Task: estimate the HSE06 result for tetragonal MnAlGe in I4mm (remark: doubtful: a missing or small moment may come from starting with too little spin, or none).
Answer: energy of formation 0.32 eV per atom

Task: estimate the r2SCAN+D3(BJ) result for KLuSe2 in P-3m1.
Answer: energy of formation -1.98 eV per atom

Task: estimate the HSE06 result for tetragonal ordered BeSe0.25Te0.75 in P-4m2.
Answer: energy of formation -0.58 eV per atom

Q: What does r2SCAN+SOC give for monoclinic Ti8LiPtCu2 in C2/m?
A: The energy of formation is -0.20 eV per atom.

Task: estimate the PET-OMat-S (machine-learned potential) result for Sc2InGaN4 in R3m.
Answer: energy of formation -0.90 eV per atom

Task: estimate the OFR2 result for orthorhombic Ba2Cd2Au4ZnCu in C222 (remark: doubtful: it includes the strain energy of another functional's geometry).
Answer: energy of formation -0.44 eV per atom

Q: What does PET-MAD-S 1.6 (machine-learned potential) give for rhombohedral Ga4PBi3 in R3m?
A: The energy of formation is -0.05 eV per atom.

Task: estimate the r2SCAN result for PdInO2 in R-3m.
Answer: energy of formation -1.15 eV per atom

Q: What does revTPSS give for tetragonal CaRu2SiP in I4mm?
A: The energy of formation is -0.83 eV per atom.

Q: What does TM give for PdRh2Al3 in P-3m1?
A: The energy of formation is -0.95 eV per atom.

Q: What does HSE06 give for CoGe2 in Fm-3m (remark: doubtful: it includes the strain energy of another functional's geometry)?
A: The energy of formation is 0.05 eV per atom.

Task: estimate the r2SCAN-L result for tetragonal BaRuZnGe2 in I-4m2.
Answer: energy of formation -0.35 eV per atom

Q: What does AM05 give for orthorhombic RhAsTe in Pca21 (remark: doubtful: it includes the strain energy of another functional's geometry)?
A: The energy of formation is -0.45 eV per atom.

Task: estimate the HSE06 result for tetragonal Al2GeTe in I-42d (remark: doubtful: it includes the strain energy of another functional's geometry).
Answer: energy of formation -0.28 eV per atom

Q: What does HSE06 give for Zr6PtBiSb in P-6?
A: The energy of formation is -0.76 eV per atom.

Task: estimate the LDA result for monoclinic Zr2As2O in C2/m (remark: doubtful: it includes the strain energy of another functional's geometry).
Answer: energy of formation -1.68 eV per atom

Task: estimate the LDA result for CoPdNi2 in R3m (remark: doubtful: it includes the strain energy of another functional's geometry).
Answer: energy of formation 0.10 eV per atom

Q: What does r2SCAN give for Ni2Al2Ge in P-3m1?
A: The energy of formation is -0.47 eV per atom.

Q: What does SCAN give for tetragonal CuCd2GaS4 in I-4 (remark: doubtful: it includes the strain energy of another functional's geometry)?
A: The energy of formation is -0.72 eV per atom.

Q: What does PBEsol give for BeHgSn2As4 in I-42m?
A: The energy of formation is -0.07 eV per atom.

Task: estimate the rev-vdW-DF2 result for Ti6In2C in P4/mmm (remark: doubtful: it includes the strain energy of another functional's geometry).
Answer: energy of formation -0.38 eV per atom

Q: What does LDA give for In2Al5P3As4 in R3m?
A: The energy of formation is -0.43 eV per atom.

Q: What does r2SCAN give for tetragonal YIn3Sc4Te4 in I4mm?
A: The energy of formation is -0.57 eV per atom.

Task: estimate the WC result for cubic TiIn6 in Fm-3m.
Answer: energy of formation -0.02 eV per atom